Computed values

compound	space group	theory	remark	ΔH_mix from the Fm-3m end members Pt and Ir [meV atom⁻¹]
Ir3Pt	Pm-3m	GGA-PBE	doubtful: it includes the strain energy of another functional's geometry	95.44
IrPt3	Pm-3m	GGA-PBE	doubtful: it includes the strain energy of another functional's geometry	81.03